Q: What does r²SCAN+rVV10 with HSE06 band edges give for SiO₂(001) (I-42d)/NaLuS₂(10-14) (R-3m)?
A: The VBO (SiO₂ relative to NaLuS₂) is -3.52 eV and the CBO (SiO₂ relative to NaLuS₂) is 1.06 eV.

Q: What does r²SCAN+rVV10 with HSE06 band edges give for AgAlO₂(10-10) (P6₃/mmc)/AlGaAs₂(100) (P-4m2) [zincblende (110)]?
A: The VBO (AgAlO₂ relative to AlGaAs₂) is -2.08 eV and the CBO (AgAlO₂ relative to AlGaAs₂) is -0.958 eV.

Q: What does r²SCAN+rVV10 with HSE06 band edges give for R-3m LaCuO2(01-12) on Fd-3m Ge(100)?
A: The VBO (LaCuO₂ relative to Ge) is -2.33 eV and the CBO (LaCuO₂ relative to Ge) is 0.812 eV.

Task: estimate the r²SCAN+rVV10 with HSE06 band edges result for Sr₃V₂O₈(0001) (R-3m)/AlAs(110) (F-43m).
Answer: VBO (Sr₃V₂O₈ relative to AlAs) -2.66 eV and CBO (Sr₃V₂O₈ relative to AlAs) 0.592 eV

Task: estimate the r²SCAN+rVV10 with HSE06 band edges result for PbZrO₃(001) (Pbam)/MgO(100) (Fm-3m).
Answer: VBO (PbZrO₃ relative to MgO) 0.536 eV and CBO (PbZrO₃ relative to MgO) -2.62 eV

Task: estimate the r²SCAN+rVV10 with HSE06 band edges result for Sr₂NI(0001) (R-3m)/GaAs(111)B (F-43m).
Answer: VBO (Sr₂NI relative to GaAs) -1.11 eV and CBO (Sr₂NI relative to GaAs) 0.381 eV

Task: estimate the r²SCAN+rVV10 with HSE06 band edges result for WSe₂(0001) (P6₃/mmc)/Ca₂V₂O₇(001) (P-1).
Answer: VBO (WSe₂ relative to Ca₂V₂O₇) 2.68 eV and CBO (WSe₂ relative to Ca₂V₂O₇) -0.412 eV

Task: estimate the r²SCAN+rVV10 with HSE06 band edges result for Rb₂Te(111) (Fm-3m)/CoCr₂O₄(111) (Fd-3m).
Answer: VBO (Rb₂Te relative to CoCr₂O₄) 0.294 eV and CBO (Rb₂Te relative to CoCr₂O₄) -1.04 eV

Task: estimate the r²SCAN+rVV10 with HSE06 band edges result for Fd-3m Ge(110) on Pnma SnS(100), fit 2.
Answer: VBO (Ge relative to SnS) 0.505 eV and CBO (Ge relative to SnS) -0.0525 eV

Q: What does r²SCAN+rVV10 with HSE06 band edges give for GaAs(100) (F-43m)/ZnAs₂(100) (P2₁/c)?
A: The VBO (GaAs relative to ZnAs₂) is -0.273 eV and the CBO (GaAs relative to ZnAs₂) is 0.153 eV.

Q: What does r²SCAN+rVV10 with HSE06 band edges give for PbSe(111) (Fm-3m)/CaAgAs(10-10) (P-62m)?
A: The VBO (PbSe relative to CaAgAs) is -0.892 eV.

Q: What does r²SCAN+rVV10 with HSE06 band edges give for Ca₂GeO₄(010) (Pnma)/Si(100) (Fd-3m), coincidence cell 2?
A: The VBO (Ca₂GeO₄ relative to Si) is -3.73 eV and the CBO (Ca₂GeO₄ relative to Si) is 0.609 eV.

Q: What does r²SCAN+rVV10 with HSE06 band edges give for Pnma ThSe2(001) on P3121 BeF2(10-10)?
A: The VBO (ThSe₂ relative to BeF₂) is 6.28 eV and the CBO (ThSe₂ relative to BeF₂) is -3.74 eV.

Q: What does r²SCAN+rVV10 with HSE06 band edges give for Ge(110) (Fd-3m)/SrSnO₃(001) (Pnma), coincidence cell 2?
A: The VBO (Ge relative to SrSnO₃) is 2.96 eV and the CBO (Ge relative to SrSnO₃) is 0.0608 eV.

Q: What does r²SCAN+rVV10 with HSE06 band edges give for Rb₂PtS₂(011) (Immm)/CuAlS₂(101) (I-42d), coincidence cell 2?
A: The VBO (Rb₂PtS₂ relative to CuAlS₂) is 0.747 eV and the CBO (Rb₂PtS₂ relative to CuAlS₂) is 0.0221 eV.

Q: What does r²SCAN+rVV10 with HSE06 band edges give for BaZnO₂(10-10) (P3₁21)/CuInSe₂(101) (I-42d)?
A: The VBO (BaZnO₂ relative to CuInSe₂) is -1.67 eV and the CBO (BaZnO₂ relative to CuInSe₂) is 1.57 eV.

Task: estimate the r²SCAN+rVV10 with HSE06 band edges result for InSe(0001) (P6₃/mmc)/YN(100) (Fm-3m).
Answer: VBO (InSe relative to YN) -1.02 eV and CBO (InSe relative to YN) -0.963 eV

Q: What does r²SCAN+rVV10 with HSE06 band edges give for Pnma LaAsTe(100) on R-3m RbErS2(0001), fit 2 (remark: 4f levels left out)?
A: The VBO (LaAsTe relative to RbErS₂) is 2.48 eV and the CBO (LaAsTe relative to RbErS₂) is -0.227 eV.

Task: estimate the r²SCAN+rVV10 with HSE06 band edges result for K₂O(111) (Fm-3m)/Si(111) (Fd-3m).
Answer: VBO (K₂O relative to Si) -0.165 eV and CBO (K₂O relative to Si) 1.93 eV

Task: estimate the r²SCAN+rVV10 with HSE06 band edges result for Fm-3m Mg2Ge(110) on Imma Zn2SnO4(100) [spinel (110)].
Answer: VBO (Mg₂Ge relative to Zn₂SnO₄) 2.76 eV and CBO (Mg₂Ge relative to Zn₂SnO₄) 0.362 eV

Task: estimate the r²SCAN+rVV10 with HSE06 band edges result for PtF₄(100) (Fdd2)/FeP₂(010) (Pnnm).
Answer: VBO (PtF₄ relative to FeP₂) 0.620 eV and CBO (PtF₄ relative to FeP₂) 2.31 eV

Task: estimate the r²SCAN+rVV10 with HSE06 band edges result for Cu₃TaS₄(100) (P-43m)/K₃OI(100) (Pm-3m).
Answer: VBO (Cu₃TaS₄ relative to K₃OI) -1.34 eV and CBO (Cu₃TaS₄ relative to K₃OI) -0.849 eV

Task: estimate the r²SCAN+rVV10 with HSE06 band edges result for MgF₂(110) (P4₂/mnm)/MoTe₂(0001) (P6₃/mmc), coincidence cell 2.
Answer: VBO (MgF₂ relative to MoTe₂) -6.35 eV and CBO (MgF₂ relative to MoTe₂) 2.07 eV

Q: What does r²SCAN+rVV10 with HSE06 band edges give for P-3m1 La2O3(0001) on R-3m CsICl2(10-11)?
A: The VBO (La₂O₃ relative to CsICl₂) is 0.146 eV and the CBO (La₂O₃ relative to CsICl₂) is 2.21 eV.

Task: estimate the r²SCAN+rVV10 with HSE06 band edges result for ScF₃(110) (Pm-3m)/ZnAl₂S₄(110) (Fd-3m).
Answer: VBO (ScF₃ relative to ZnAl₂S₄) -4.83 eV and CBO (ScF₃ relative to ZnAl₂S₄) 0.547 eV

Q: What does r²SCAN+rVV10 with HSE06 band edges give for P4/nmm SnO(001) on P42/nmc HfO2(100)?
A: The VBO (SnO relative to HfO₂) is 2.73 eV and the CBO (SnO relative to HfO₂) is -3.34 eV.

Task: estimate the r²SCAN+rVV10 with HSE06 band edges result for Fm-3m LiBr(100) on F-43m CdS(100).
Answer: VBO (LiBr relative to CdS) -0.723 eV and CBO (LiBr relative to CdS) 3.30 eV

Q: What does r²SCAN+rVV10 with HSE06 band edges give for MoO₃(100) (Pnma)/InP(100) (F-43m)?
A: The VBO (MoO₃ relative to InP) is -0.980 eV and the CBO (MoO₃ relative to InP) is 0.841 eV.

Q: What does r²SCAN+rVV10 with HSE06 band edges give for Ba₂NF(10-14) (R-3m)/SrTiO₃(100) (Pm-3m)?
A: The VBO (Ba₂NF relative to SrTiO₃) is 1.67 eV and the CBO (Ba₂NF relative to SrTiO₃) is 0.171 eV.

Task: estimate the r²SCAN+rVV10 with HSE06 band edges result for TiCoSb(110) (F-43m)/IrAs₃(110) (Im-3).
Answer: VBO (TiCoSb relative to IrAs₃) -1.25 eV and CBO (TiCoSb relative to IrAs₃) -0.576 eV

Q: What does r²SCAN+rVV10 with HSE06 band edges give for NaBr(100) (Fm-3m)/Ba₂SnO₄(001) (I4/mmm)?
A: The VBO (NaBr relative to Ba₂SnO₄) is 0.0225 eV and the CBO (NaBr relative to Ba₂SnO₄) is 0.938 eV.

Task: estimate the r²SCAN+rVV10 with HSE06 band edges result for SrGeTeO₆(0001) (P312)/CaPtF₆(01-12) (R-3).
Answer: VBO (SrGeTeO₆ relative to CaPtF₆) 2.76 eV and CBO (SrGeTeO₆ relative to CaPtF₆) 3.36 eV